Computed values

SrCaScIrO6 [F-43m]
functional: vdW-DF2
remark: doubtful: it includes the strain energy of another functional's geometry
E_form: -2.67 eV/atom

Ba₂TiPbO₆ [#225]
functional: r2SCAN
remark: doubtful: it includes the strain energy of another functional's geometry
E_form: -2.66 eV/atom

In2Al3P2As3 [R3m]
functional: PBEsol
E_form: -0.35 eV/atom

CoAgSn₂ [#31]
functional: r2SCAN
E_form: 0.24 eV/atom

senarmontite (Sb₂O₃)
functional: r2SCAN+D4
E_form: -1.50 eV/atom
lab value: formation enthalpy = -721 kJ/mol (β, cubic)

Sn₂GeSi [#25]
functional: SCAN
E_form: 0.14 eV/atom

ZrNi₄Pd [#216]
functional: SevenNet-l3i5 (machine-learned potential)
E_form: -0.41 eV/atom

PbO [P4/nmm]
functional: LDA
remark: doubtful: it includes the strain energy of another functional's geometry
E_form: -1.18 eV/atom
lab value: formation enthalpy = -219.8 kJ/mol (litharge (red), 298.15 K)

GaInPSb [#12]
functional: PET-OMat-S (machine-learned potential)
E_form: 0.13 eV/atom

Na2O [Pn-3m]
functional: MACE-MPA-0 (machine-learned potential)
E_form: -1.05 eV/atom
lab value: Na2O (Fm-3m): formation enthalpy = -414.22 kJ/mol (298.15 K)

TiTa [#166]
functional: PBEsol
E_form: 0.15 eV/atom

RbSnI3 [Pm-3m]
functional: r2SCAN
E_form: -1.11 eV/atom

MnFe₂Si [#225]
functional: PET-OMat-S (machine-learned potential)
E_form: -0.36 eV/atom

Al₆P₅As [#156]
functional: r2SCAN+rVV10
remark: doubtful: it includes the strain energy of another functional's geometry
E_form: -0.70 eV/atom

Pt₃Hg₃Ga₂ [#6]
functional: PET-OMat-S (machine-learned potential)
E_form: -0.18 eV/atom

CdSbTe₃ [#12]
functional: PET-OMat-S (machine-learned potential)
remark: doubtful: it includes the strain energy of another functional's geometry
E_form: -0.02 eV/atom